DFT results

## TiZr3Pd2 (P4mm)
r2SCAN results
bulk modulus: 134 GPa

## CaS2 (Immm)
MACE-MPA-0 (machine-learned potential) results
bulk modulus: 46 GPa

## Fe2ZnAl (P4/mmm)
PET-OMat-S (machine-learned potential) results
bulk modulus: 135 GPa

## ordered CdSe₀.₅Te₀.₅ (I4̄2d, #122)
HSE06 results
bulk modulus: 45 GPa

## Ti3Ru2Sn3 (P-62m)
MACE-MPA-0 (machine-learned potential) results
bulk modulus: 126 GPa

## MnBeSe₂ (P4̄m2, #115)
r2SCAN results
bulk modulus: 66 GPa

## RaPo (Fm3̄m, #225)
PBEsol results
bulk modulus: 27 GPa

## CuIrS₂ (P2₁/m, #11)
PET-OMat-S (machine-learned potential) results
bulk modulus: 97 GPa